Calculated properties

Formula & Case & Method & Remark & Log10 of the uptake rate on Ru(0001) over that on ZrO2 (150 °C) & Log10 of the uptake rate on Ru(0001) over that on ZrO2 (250 °C) \\
\hline
pristine Ru(0001) against hydroxylated m-ZrO$_{2}$(-111) carrying 4.5 μ-OH per nm² & initial uptake of tricarbonyl(trimethylenemethane)ruthenium after the inhibitor butylphosphonic acid (100 Pa; a full layer wherever it stays), precursor pressure of 10 Pa & transition-state theory on r2SCAN+rVV10 (no better than guessing on published processes) & this method missed its lab check on sticking probabilities; first steps on ideal surfaces, not a film's selectivity; this approach missed its lab check on selectivity; uptake on Ru(0001) is rough; uptake on ZrO2 is rough & -48.7 & -39.7 \\